Simulation summary

YNi4P2 (P42/mnm)
functional: r²SCAN
electrical resistivity due to phonon scattering at 300 K in the direction of highest conductivity, calculated with r²SCAN: 38.74 uOhm cm
ratio of the largest to the smallest principal resistivity calculated with r2SCAN: 1.59
ρ$_{ph}$(77 K) from Ziman's resistivity formula: 6.04 uOhm cm
r2SCAN phonon-limited TCR at 300 K: 0.385 % per K
Drude momentum relaxation time at T = 300 K calculated with r²SCAN: 13.7 fs
ħω_p (r²SCAN): 2.64 eV

tetragonal Sc$_4$HfN$_5$ (I4/m)
functional: r²SCAN
electrical resistivity due to phonon scattering at 300 K in the direction of highest conductivity, calculated with r²SCAN: 10.72 uOhm cm
ratio of the largest to the smallest principal resistivity calculated with r2SCAN: 1.04
r2SCAN electron-phonon resistivity at 77 K in the Ziman approximation: 0.39 uOhm cm
r2SCAN phonon-limited TCR at 300 K: 0.538 % per K
Drude relaxation time at 300 K: 21.1 fs
ħω_p (r²SCAN): 4.59 eV

hexagonal Ti$_4$B$_2$C$_2$O (P6$_3$/mmc)
functional: r²SCAN
electrical resistivity due to phonon scattering at 300 K in the direction of highest conductivity, calculated with r²SCAN: 27.89 uOhm cm

NiAlSi (F-43m)
functional: r²SCAN
electrical resistivity due to phonon scattering at 300 K in the direction of highest conductivity, calculated with r²SCAN: 6.72 uOhm cm
ratio of the largest to the smallest principal resistivity calculated with r2SCAN: 1.00
r2SCAN electron-phonon resistivity at 77 K in the Ziman approximation: 0.57 uOhm cm
r2SCAN phonon-limited TCR at 300 K: 0.413 % per K
Drude momentum relaxation time at T = 300 K calculated with r²SCAN: 13.4 fs
ħω_p (r²SCAN): 7.36 eV

cubic NiCuAl$_2$ (Fm$\bar{3}$m)
functional: r²SCAN
electrical resistivity due to phonon scattering at 300 K in the direction of highest conductivity, calculated with r²SCAN: 5.30 uOhm cm
ratio of the largest to the smallest principal resistivity calculated with r2SCAN: 1.00
r2SCAN electron-phonon resistivity at 77 K in the Ziman approximation: 0.76 uOhm cm
r2SCAN phonon-limited TCR at 300 K: 0.373 % per K
Drude momentum relaxation time at T = 300 K calculated with r²SCAN: 17.5 fs
ħω_p (r²SCAN): 7.26 eV

orthorhombic Ti$_3$CN$_2$ (Immm)
functional: r²SCAN
electrical resistivity due to phonon scattering at 300 K in the direction of highest conductivity, calculated with r²SCAN: 13.59 uOhm cm
ratio of the largest to the smallest principal resistivity calculated with r2SCAN: 1.39
r2SCAN electron-phonon resistivity at 77 K in the Ziman approximation: 0.80 uOhm cm
temperature coefficient of resistivity (TCR) due to electron-phonon scattering at 300 K: 0.479 % per K
Drude momentum relaxation time at T = 300 K calculated with r²SCAN: 8.1 fs
ħω_p (r²SCAN): 6.28 eV

orthorhombic Mg$_2$AgB$_3$ (Cmcm)
functional: r²SCAN
electrical resistivity due to phonon scattering at 300 K in the direction of highest conductivity, calculated with r²SCAN: 7.70 uOhm cm

DyGa2Sn14 (F-43m)
functional: r²SCAN
electrical resistivity due to phonon scattering at 300 K in the direction of highest conductivity, calculated with r²SCAN: 87.36 uOhm cm
ratio of the largest to the smallest principal resistivity calculated with r2SCAN: 1.00
r2SCAN electron-phonon resistivity at 77 K in the Ziman approximation: 18.68 uOhm cm
r2SCAN phonon-limited TCR at 300 K: 0.343 % per K
Drude momentum relaxation time at T = 300 K calculated with r²SCAN: 10.1 fs
ħω_p (r²SCAN): 2.36 eV